DFT results

S_Al at the Σ3 (111)[1-10] STGB in CsCl-type NiAl, solute coverage of one atom per 0.57 nm² | RPBE (remark: not checked against measurements) | segregation energy from a substitutional site in bulk NiAl (negative if bound) (most stable site) -0.71 eV
ZrC(1 1 0) surface (space group Fm-3m), slab thickness 16.7 Å, 1×1 surface unit cell, geometry optimized, interplanar distance at the cut 1.67 Å, mixed Zr/C termination on both faces, Zr at depth 0.04 Å from the uppermost atom | DFT (r2SCAN) | outward displacement from the bulk site -0.13 Å | lateral displacement from the bulk site 0.00 Å | Bader charge 1.81 e | shortest Zr-C distance 2.196 Å
As in place of one Ta atom 3.3 Å below the Si-terminated TaSi2(10-12) surface | r2SCAN+rVV10 on rescaled rev-vdW-DF2 geometries (remark: the same calculation in rev-vdW-DF2 missed its lab check on pure metals; metastable, as a structure with a displaced host atom lies lower) | substitution energy (As taken from gaseous AsH3 minus 3/2 H2, Ta returned to solid Ta) 3.75 eV
ZrO2 in the polar orthorhombic Pca2_1 phase, (111) thin film, -2% biaxial misfit strain, collective polarization reversal passing through the tetragonal structure | HSE06 on r2SCAN+rVV10 geometries | calculated band gap (at the transition state) 5.78 eV
isolated system of one neutral helium atom and one neutral platinum atom, lowest-energy state found, with respect to the isolated atoms | scalar-relativistic PBE0 (remark: not checked against measurements; lacks spin-orbit coupling, which matters here) | interaction energy (1.2 Å apart) 4.967 eV | interaction energy (1.3 Å apart) 2.745 eV | interaction energy (1.4 Å apart) 1.535 eV | interaction energy (1.5 Å apart) 0.911 eV | interaction energy (1.6 Å apart) 0.616 eV | interaction energy (1.8 Å apart) 0.466 eV
La-doped polar orthorhombic ZrO2 (Pca2₁) with La on 6.25% of cation sites and charge-compensating vacancies on 1.56% of O sites, cell relaxed to zero stress, single Zr30La2O63 SQS, all units switched together via the tetragonal structure | HSE06 on r2SCAN+rVV10 geometries (remark: not checked against measurements) | switching barrier 44.4 meV per formula unit
amorphous In-Ga-Zn-O (In:Ga:Zn = 2:2:1), O atom (bonded to 3 In and 1 Zn; 3.20 Å from the defect) at interstitial H (charge -1; as H on metal; nearest metals Zn at 1.6 Å, In at 2.0 Å, In at 3.3 Å, Ga at 3.4 Å and In at 3.6 Å) | LAK on r2SCAN geometries (remark: such values missed their lab check; a learned potential made the glass; usually not the lowest form at this charge; includes a lasting rearrangement of the glass) | quadrupole coupling C_Q of ¹⁷O -1.68 MHz
outward diffusion of O at the Si-terminated C54-TiSi2(111) surface, axes a < b < c, 1.5 O atoms/nm², from its most stable site up to 2.15 Å deep to that on the surface | BEEF-vdW on rescaled rev-vdW-DF2 geometries (remark: not checked against measurements; the clean surface is partly reconstructed) | overall barrier (without zero-point energy) 0.08 eV
Y-doped polar orthorhombic HfO2 (Pca2₁) with Y on 6.25% of cation sites and charge-compensating vacancies on 1.56% of O sites, coherently strained (111) film, +3% biaxial, disorder represented by one Hf30Y2O63 quasirandom cell, single ferroelectric domain, 1-axis long, 3-axis parallel to the fluorite-referenced polarization | r2SCAN+rVV10 (remark: not checked against measurements) | elastic constant C44 78 GPa | elastic constant C55 29 GPa | elastic constant C66 85 GPa
amorphous In-Ga-Zn-O (In:Ga:Zn = 3:1:2), Ga atom (bonded to 4 O; 2.71 Å from the defect) at interstitial H (charge -1; as a hydroxyl; nearest metals In at 2.6 Å, In at 2.6 Å, Ga at 2.7 Å, Zn at 2.8 Å and In at 3.1 Å) | DFT (r2SCAN) (remark: not checked against measurements; a learned potential made the glass; it may ionize in a larger cell; metals trap two of the electrons, and in HSE06 such forms are almost never as stable as charge +1; without the cell's charged background, about 0.2 eV higher per unit of positive charge; with the core hole its sign may differ) | initial-state Ga 1s binding-energy shift (relative to its element's mean in the defect-free film) 0.24 eV | initial-state Ga 1s binding-energy shift (relative to the same atom without the defect) -0.08 eV
S at the Σ9 (221)[1-10] symmetric tilt grain boundary in bcc Mo, substituting on the most compressed Mo site, one solute atom per 0.89 nm² | DFT (r2SCAN) (remark: this method missed its lab check) | segregation energy from a substitutional site in bulk Mo (negative if bound) -2.70 eV
polar orthorhombic (Pca21) ZrO2 with La on 3.12% of the cation sites, Gd on 3.12% of the cation sites and compensating vacancies on 1.56% of the O sites, stress-free, one quasi-random Zr30LaGdO63 cell | r2SCAN+rVV10 | mean Born effective charge of La 4.26 e | mean Born effective charge of Zr 5.35 e | mean Born effective charge of Gd 4.06 e | mean Born effective charge of O -2.68 e